* Ag2Zn3In3 (R32): DFT-r2SCAN formation energy per atom 0.06 eV atom⁻¹
* Ba₂IrO₄ (I4/mmm), +2% biaxial strain in the (001) plane: r²SCAN+SOC atomic volume 15.8 Å^3/atom